## cubic TaZn2 [No. 227]
revPBE results
bulk modulus K: 145 GPa

## tetragonal Ga2PAs [No. 115], lattice fixed to that of In2PAs
GFN1-xTB (tight binding) results
bulk modulus K: 28 GPa

## tetragonal NaAgCl2 [No. 123]
DFT-PBEsol results
bulk modulus K: 41 GPa

## AuCu2I3 [P3m1]
PET-OMAD-S (machine-learned potential) results
bulk modulus K: 46 GPa

## hexagonal Lu2InGaO6 [No. 187]
DFT-PBEsol results
bulk modulus K: 174 GPa

## cubic LiPtIn2 [No. 225]
DFT-PBE results
bulk modulus K: 83 GPa

## trigonal PbSi4C4Sn [No. 156]
PET-MAD-S 1.6 (machine-learned potential) results
bulk modulus K: 83 GPa

## cubic CsPbF3 [Pm-3m]
DFT-PBEsol results
bulk modulus K: 45 GPa

## tetragonal ferrous telluride [No. 129]
DFT (LDA) results
remark: doubtful: the cells may be in different spin or electronic states, so their differences needn't come from the stated change
bulk modulus K: 70 GPa

## rock-salt titanium(III) nitride [No. 225]
GFN1-xTB (tight binding) results
bulk modulus K: 236 GPa
experiment: bulk modulus 318 GPa (rock-salt)

## monoclinic TiNbVN3 [No. 12]
MACE-MPA-0 (machine-learned potential) results
bulk modulus K: 256 GPa

## monoclinic GeHfO4 [No. 14]
MACE-MPA-0 (machine-learned potential) results
bulk modulus K: 185 GPa
experiment: GeHfO4 (I41/a): bulk modulus 242 GPa